Simulation summary

formula; symmetry; case; theory; remark; work function Φ [eV]; expt.
Fe2PtPd(110); P4/mmm; 5.8 Å thick layer; DFT-PBE; -; 4.8; -
NiCu2; -; (010)-oriented slab, thickness ≈ 7 Å; PBEsol+SOC; -; 4.8; -
body-centered tetragonal indium(100); -; 7.7 Å thick layer; DFT (LDA); doubtful; 4.0; In (I4/mmm): work function = 4.09 eV (polycrystal, photoelectric effect)
NiS; Fm-3m; (001) surface, 18.6 Å film; DFT (LDA); -; 5.4; -
Ba2PdO3; Immm; (100) surface, 9.7 Å film; DFT (r2SCAN); -; 2.3; -
TaNbN(100); P4/nmm; 6.2 Å thick layer; DFT-PBE; -; 3.7; -
ordered TiSi0.5Ge0.5; -; (100)-oriented slab, ~7 Å thick, indexed on the ordered crystal's axes, outermost Ti replaced by Pt; DFT (LDA); -; 5.1; -
GaAl; -; (10-10) film, about 8 Å thick ({211} on the underlying cubic axes), with Zn for the outermost Al; DFT-PBEsol; -; 4.2; -
D022 tantalum trialuminide(100); -; 7.7 Å thick layer; DFT-PBE; -; 4.4; TaAl3 (phase not stated): work function = 3 eV (1500 K, approximate)
IrPd2NiGe2(010); P2_1/m; 5.7 Å thick layer; DFT-PBE; -; 4.8; -
Hf2ZrC3(10-10); P-3m1; 8.6 Å thick layer; WC; -; 3.6; -
IrCoAl2; Fm-3m; (110) surface, 8.3 Å film; DFT (r2SCAN); -; 5.0; -